Simulation summary

## hexagonal AgLa2Zn3 in P-6m2
GGA-PBEsol results
remark: without LO-TO splitting
highest zone-center phonon frequency: 169 cm⁻¹

## rhombohedral ordered Mg0.4Cd0.6Se0.2Te0.8 in R3m, +2.4% biaxial strain in the (10-10) plane
GGA-PBEsol results
remark: without LO-TO splitting
highest zone-center phonon frequency: 287 cm⁻¹

## ε-Cu3Sn in Pmmn, -3.6% biaxial strain in the (010) plane, other dimensions held
r²SCAN results
remark: without LO-TO splitting
highest zone-center phonon frequency: 267 cm⁻¹

## trigonal NSc2 in P-3m1, on the lattice of Sc2O
HSE results
remark: without LO-TO splitting
highest zone-center phonon frequency: 460 cm⁻¹

## tetragonal Mg3Si2 in P4/mbm
PET-OMat-S (machine-learned potential) results
remark: without LO-TO splitting
highest zone-center phonon frequency: 401 cm⁻¹

## rhombohedral AsO6SbSc2 in R3m
PET-OMat-S+D3(BJ) (machine-learned potential) results
remark: without LO-TO splitting
highest zone-center phonon frequency: 741 cm⁻¹

## monoclinic C5Ta6 in C2/m
r²SCAN results
remark: without LO-TO splitting
highest zone-center phonon frequency: 719 cm⁻¹

## orthorhombic SeSiZr3 in Cmcm, +2.4% biaxial strain in the (001) plane, other dimensions held
MACE-MPA-0 (machine-learned potential) results
remark: without LO-TO splitting
highest zone-center phonon frequency: 303 cm⁻¹